Calculated properties

r2SCAN meta-GGA run on monoclinic Mg2 Na3 O16 P5 (space group P2/c, no. 13) finished: zz component of the Mg electric-field-gradient tensor in its principal axis system = 0.85 ×10²¹ V/m², Mg quadrupolar asymmetry parameter η_Q = 0.54, size of the Mg NMR quadrupolar coupling C_Q = 4.08 MHz, highest pure quadrupole resonance frequency of magnesium = 1.16 MHz